Calculated properties

| formula | symmetry | theory | result |
|---|---|---|---|
| TaMo2N3 | P63/mmc | PET-MAD-S 1.6 (machine-learned potential) | minimum optical phonon frequency ω_min at the Γ point (imaginary modes negative) 71.96 cm^-1 |
| hexagonal YP2 | P6/mmm, No. 191 | DFT (PBEsol) | average volume per atom 18.1 Å³ per atom |